{"compound": "NdNiB5O10", "space_group": "P21/c", "method": "DFT (r2SCAN)", "formation energy [eV/atom]": -2.65}